First-principles data

According to revTPSS, Nb3Au (Pm-3n) has a lattice parameter a of 5.189 Å. Experimentally, it has a = 5.203 Å (A15, arc-melted, annealed 1 week at 1400 C).